formula & space group & system & functional & remark & mean Fermi velocity [×10⁵ m/s] \\
\hline
Ni3In2S2 shandite & - & crystal structure from r2SCAN & hybrid DFT (HSE06) & - & 7.38 \\
rock-salt YBi & Fm-3m & r2SCAN structure & LAK & without dispersion, so weakly bound layers or chains may lie too far apart & 7.37 \\
BaAu5 & P6/mmm & r2SCAN structure & r2SCAN + spin-orbit coupling & - & 7.31 \\
rocksalt scandium phosphide & Fm-3m & crystal structure from r2SCAN & DFT (r2SCAN) & - & 7.30 \\